Computed values

Task: estimate the r²SCAN result for an additional Ar atom in a-Ti35Al15N50 (in one cell, at the most stable site, with nearby atoms Ti 2.57, Ti 2.58, Ti 2.58, N 2.69, Al 2.71, N 2.72, N 2.83, N 2.83, N 2.85, Ti 3.01, Ti 3.06, Ti 3.16 Å away) (remark: a most stable site has a host atom moved to another place, and a lower one may have been missed; a learned potential made the glass).
Answer: Ar net atomic charge (Bader partitioning) -0.14 e, partial atomic volume Ω_Ar (rough estimate) 19.2 Å³, difference in total cell moment, with added Ar minus host alone 0.02 μ_B and displacement of the most displaced host atom (N) 2.36 Å

Q: What does r²SCAN+rVV10 give for one Ar atom in InGaZnO4 in non-crystalline form (at rest in the lowest-energy site of one cell, centered 2.29 Å from the nearest atom of the pristine glass, shortest contact Ar–Zn 2.83 Å) (remark: a learned potential made the glass; bonds of the glass change)?
A: The atoms-in-molecules (AIM) charge on argon is -0.03 e, the largest single-atom displacement of the glass network is 2.09 Å, the strain energy E_strain of the host glass is 0.39 eV and the strain energy remaining after removal of the gas is 0.29 eV.